DFT results

Cr₄Al [R3̄m] (temperature: 300) was studied in Boltzmann equation in the hybrid HSE06 (remark: relaxed again to a volume 8% larger than its try's), where its phonon ⟨Γ/ω⟩ at 300 K (HSE06, BTE) equals 0.20 % and its proportion of lattice thermal conductivity due to interband phonon tunnelling at 300 K (Boltzmann transport, HSE06) equals 0.00 %.
HfWRe₂N₆ [Amm2] (temperature: 300) was studied in Boltzmann equation in the hybrid HSE06, where its phonon ⟨Γ/ω⟩ at 300 K (HSE06, BTE) equals 0.31 % and its proportion of lattice thermal conductivity due to interband phonon tunnelling at 300 K (Boltzmann transport, HSE06) equals 0.44 %.
Within Boltzmann equation in the hybrid HSE06, Cu₂ZnPtO₄ [Cmmm] (temperature: 300) is found to have a phonon ⟨Γ/ω⟩ at 300 K (HSE06, BTE) of 2.68 % and a proportion of lattice thermal conductivity due to interband phonon tunnelling at 300 K (Boltzmann transport, HSE06) of 1.42 %.
MoF₃ (molybdenum(III) fluoride) [P6₃22] (temperature: 300) was studied in Boltzmann equation in the hybrid HSE06, where its phonon ⟨Γ/ω⟩ at 300 K (HSE06, BTE) equals 1.52 % and its proportion of lattice thermal conductivity due to interband phonon tunnelling at 300 K (Boltzmann transport, HSE06) equals 2.02 %.
Within Boltzmann equation in the hybrid HSE06, CsB6As5 [C2/m] (temperature: 300) is found to have a phonon ⟨Γ/ω⟩ at 300 K (HSE06, BTE) of 0.90 % and a proportion of lattice thermal conductivity due to interband phonon tunnelling at 300 K (Boltzmann transport, HSE06) of 3.00 %.
Within Boltzmann equation in the hybrid HSE06, Cs₂SnBrCl₅ [I4mm] (temperature: 300) is found to have a phonon ⟨Γ/ω⟩ at 300 K (HSE06, BTE) of 14.82 %.
Within Boltzmann equation in the hybrid HSE06, ZnCo₃S₄ [I4̄2m] (temperature: 300) is found to have a phonon ⟨Γ/ω⟩ at 300 K (HSE06, BTE) of 1.17 % and a proportion of lattice thermal conductivity due to interband phonon tunnelling at 300 K (Boltzmann transport, HSE06) of 0.40 %.
GaCrF₆ [R3̄] (temperature: 300) was studied in Boltzmann equation in the hybrid HSE06, where its phonon ⟨Γ/ω⟩ at 300 K (HSE06, BTE) equals 1.92 % and its proportion of lattice thermal conductivity due to interband phonon tunnelling at 300 K (Boltzmann transport, HSE06) equals 4.29 %.
Within Boltzmann equation in the hybrid HSE06, GdCuO₂ [P6₃/mmc] (temperature: 300) is found to have a phonon ⟨Γ/ω⟩ at 300 K (HSE06, BTE) of 2.22 % and a proportion of lattice thermal conductivity due to interband phonon tunnelling at 300 K (Boltzmann transport, HSE06) of 0.62 %.
Ni(NO₃)₂ (nickel dinitrate) [P2₁/c] (temperature: 300) was studied in Boltzmann equation in the hybrid HSE06, where its phonon ⟨Γ/ω⟩ at 300 K (HSE06, BTE) equals 4.09 % and its proportion of lattice thermal conductivity due to interband phonon tunnelling at 300 K (Boltzmann transport, HSE06) equals 15.81 %.
Rb₆ZnTl₆Sn₆ [R3̄] (temperature: 300) was studied in Boltzmann equation in the hybrid HSE06, where its phonon ⟨Γ/ω⟩ at 300 K (HSE06, BTE) equals 8.13 %.
InV₇O₁₈ [P1̄] (temperature: 300) was studied in Boltzmann equation in the hybrid HSE06, where its phonon ⟨Γ/ω⟩ at 300 K (HSE06, BTE) equals 11.17 %.
MgMnSe₂ [P4̄m2] (temperature: 300) was studied in Boltzmann equation in the hybrid HSE06, where its phonon ⟨Γ/ω⟩ at 300 K (HSE06, BTE) equals 1.02 % and its proportion of lattice thermal conductivity due to interband phonon tunnelling at 300 K (Boltzmann transport, HSE06) equals 0.40 %.
Within Boltzmann equation in the hybrid HSE06, PbBiMnO₄ [P2₁/c] (temperature: 300) is found to have a phonon ⟨Γ/ω⟩ at 300 K (HSE06, BTE) of 5.58 % and a proportion of lattice thermal conductivity due to interband phonon tunnelling at 300 K (Boltzmann transport, HSE06) of 35.86 %.
Within Boltzmann equation in the hybrid HSE06, PtSbAs [Pca2₁] (temperature: 300) is found to have a phonon ⟨Γ/ω⟩ at 300 K (HSE06, BTE) of 0.24 % and a proportion of lattice thermal conductivity due to interband phonon tunnelling at 300 K (Boltzmann transport, HSE06) of 0.21 %.
V₂SiO₄ [Fd3̄m] (temperature: 300) was studied in Boltzmann equation in the hybrid HSE06, where its phonon ⟨Γ/ω⟩ at 300 K (HSE06, BTE) equals 0.70 % and its proportion of lattice thermal conductivity due to interband phonon tunnelling at 300 K (Boltzmann transport, HSE06) equals 2.00 %.
Within Boltzmann equation in the hybrid HSE06, Cu₂Si₂O₅ [I4/mmm] (temperature: 300) (remark: relaxed again to a c axis 42% longer than its try's) is found to have a phonon ⟨Γ/ω⟩ at 300 K (HSE06, BTE) of 20.81 %.
MgVO₂ [R3̄m] (temperature: 300) was studied in Boltzmann equation in the hybrid HSE06, where its phonon ⟨Γ/ω⟩ at 300 K (HSE06, BTE) equals 0.62 % and its proportion of lattice thermal conductivity due to interband phonon tunnelling at 300 K (Boltzmann transport, HSE06) equals 0.45 %.
Within Boltzmann equation in the hybrid HSE06, CsGaBr₄ (cesium tetrabromogallate) [Pna2₁] (temperature: 300) is found to have a phonon ⟨Γ/ω⟩ at 300 K (HSE06, BTE) of 45.02 %.
Within Boltzmann equation in the hybrid HSE06, CsRbCdSnTe4 [Fdd2] (temperature: 300) is found to have a phonon ⟨Γ/ω⟩ at 300 K (HSE06, BTE) of 17.85 %.
FeAlBP₃O₁₂ [P3̄] (temperature: 300) was studied in Boltzmann equation in the hybrid HSE06, where its phonon ⟨Γ/ω⟩ at 300 K (HSE06, BTE) equals 1.98 % and its proportion of lattice thermal conductivity due to interband phonon tunnelling at 300 K (Boltzmann transport, HSE06) equals 9.92 %.
Within Boltzmann equation in the hybrid HSE06, KNiF₅ [Pna2₁] (temperature: 300) (remark: relaxed again to a c axis 6% longer than its try's) is found to have a phonon ⟨Γ/ω⟩ at 300 K (HSE06, BTE) of 31.20 %.
Within Boltzmann equation in the hybrid HSE06, CsCuPTeSe₂ [P2₁/c] (temperature: 300) is found to have a phonon ⟨Γ/ω⟩ at 300 K (HSE06, BTE) of 8.30 %.
Tl₂VO₃ [P2₁/m] (temperature: 300) was studied in Boltzmann equation in the hybrid HSE06, where its phonon ⟨Γ/ω⟩ at 300 K (HSE06, BTE) equals 7.54 % and its proportion of lattice thermal conductivity due to interband phonon tunnelling at 300 K (Boltzmann transport, HSE06) equals 29.73 %.
HfV₃O₈ [Pc] (temperature: 300) was studied in Boltzmann equation in the hybrid HSE06, where its phonon ⟨Γ/ω⟩ at 300 K (HSE06, BTE) equals 2.07 % and its proportion of lattice thermal conductivity due to interband phonon tunnelling at 300 K (Boltzmann transport, HSE06) equals 17.58 %.
Ni2(AsO4)F [Cc] (temperature: 300) was studied in Boltzmann equation in the hybrid HSE06, where its phonon ⟨Γ/ω⟩ at 300 K (HSE06, BTE) equals 2.04 % and its proportion of lattice thermal conductivity due to interband phonon tunnelling at 300 K (Boltzmann transport, HSE06) equals 12.48 %.
MgNiMnF₆ [P4₂nm] (temperature: 300) was studied in Boltzmann equation in the hybrid HSE06, where its phonon ⟨Γ/ω⟩ at 300 K (HSE06, BTE) equals 1.98 % and its proportion of lattice thermal conductivity due to interband phonon tunnelling at 300 K (Boltzmann transport, HSE06) equals 7.94 %.
Within Boltzmann equation in the hybrid HSE06, Ni₅O₈ [R3̄m] (temperature: 300) is found to have a phonon ⟨Γ/ω⟩ at 300 K (HSE06, BTE) of 0.71 % and a proportion of lattice thermal conductivity due to interband phonon tunnelling at 300 K (Boltzmann transport, HSE06) of 1.24 %.
Within Boltzmann equation in the hybrid HSE06, PbTeO₃ (lead(II) tellurite) [P4₁] (temperature: 300) is found to have a phonon ⟨Γ/ω⟩ at 300 K (HSE06, BTE) of 9.12 %.
Within Boltzmann equation in the hybrid HSE06, CuZnO₂ [P4₂/mmc] (temperature: 300) is found to have a phonon ⟨Γ/ω⟩ at 300 K (HSE06, BTE) of 1.02 % and a proportion of lattice thermal conductivity due to interband phonon tunnelling at 300 K (Boltzmann transport, HSE06) of 0.72 %.
Tl₂ZnSnTe₄ [I4̄2m] (temperature: 300) was studied in Boltzmann equation in the hybrid HSE06, where its phonon ⟨Γ/ω⟩ at 300 K (HSE06, BTE) equals 21.92 %.
Within Boltzmann equation in the hybrid HSE06, CuCrO2 [R-3m] (temperature: 300, grain: 20) is found to have a phonon ⟨Γ/ω⟩ at 300 K (HSE06, BTE) of 0.58 % and a proportion of lattice thermal conductivity due to interband phonon tunnelling at 300 K (Boltzmann transport, HSE06) of 0.20 %.